| compound | symmetry | theory | E_form [eV/atom] |
|---|---|---|---|
| cubic TaO | #221 | DFT-r2SCAN | -2.2 |
| orthorhombic LaScHfO5 | #55 | DFT-r2SCAN | -3.8 |
| orthorhombic NaNiO2 | #33 | r2SCAN+U | -1.2 |
| monoclinic Cu5ScO4 | #7 | DFT-r2SCAN | -1.3 |
| orthorhombic Mg2Cd4Ge3 | #71 | r2SCAN+rVV10 | -0.1 |
| orthorhombic Hf2Mn4InGa2C3 | #63 | DFT-r2SCAN | -0.3 |
| hexagonal La4Cu3MoO12 | #194 | r2SCAN+U | -2.6 |
| orthorhombic Ba3CaGeN4 | #19 | DFT-r2SCAN | -0.8 |
| monoclinic ordered In0.5Ga0.5VO3 | #8 | r2SCAN+U | -2.3 |
| cubic Ca3MgSe4 | #221 | r2SCANh | -2.1 |
| tetragonal CeTiGe2 | #141 | DFT-r2SCAN | -0.7 |
| triclinic GeIr2O5 | #1 | DFT-r2SCAN | -1.1 |
| trigonal Ge2TaSe4 | #164 | r2SCAN+rVV10 | -0.5 |
| triclinic In2MoO3 | #1 | DFT-r2SCAN | -1.5 |
| rhombohedral Al3RhO6 | #146 | r2SCAN+rVV10 | -2.7 |
| AgSbSe | P21/c | r2SCAN+rVV10 | -0.1 |